AlSb [#216], Si at the Al position, charge -1, Si relaxed off the site, like an interstitial beside a vacancy by r2SCAN meta-GGA -> distance of the silicon atom from its nominal lattice position 1.69 Å